rev-vdW-DF2 run on Ag in place of one Cu atom in the top plane of the Cu(110) surface (remark: this method missed its lab check on pure metals) finished: substitution energy of Ag for Cu relative to bulk Ag and bulk Cu = -0.17 eV, segregation energy E_seg with respect to the same type of site at a depth of 3.7 Å (negative if this site is favoured) = -0.58 eV
ωB97X-D3(BJ) run on gaseous PbCl2⁺, doublet, cation of: lead dichloride finished: harmonic normal-mode frequency no. 1 of 3 counted from the lowest = 212 1/cm, harmonic normal-mode frequency no. 2 of 3 counted from the lowest = 218 1/cm, harmonic normal-mode frequency no. 3 of 3 counted from the lowest = 341 1/cm
PBE0-D3(BJ) run on gaseous W(PF3)6 finished: coordination bond length W-P, central atom to ligand = 2.346 angstrom, IAO net atomic charge on the central tungsten atom = -0.80 e, net Bader charge on the W center = 0.72 e
harmonic transition-state theory on r2SCAN+rVV10//rev-vdW-DF2 run on dissociation of Mo(NH)(CO)₃* into Mo(CO)₃* and NH* on Mo/N-terminated β-Mo₂N(001) (remark: the same calculation in rev-vdW-DF2 missed its lab check on barriers) finished: log10 of the forward rate coefficient in s⁻¹ at 200 °C = 6.1, log10 of the forward rate coefficient in s⁻¹ at 300 °C = 7.4, log10 of the forward rate coefficient in s⁻¹ at 400 °C = 8.2, base-10 logarithm of the per-site reverse rate constant in s⁻¹ at 300 °C and unit coverages = 9.1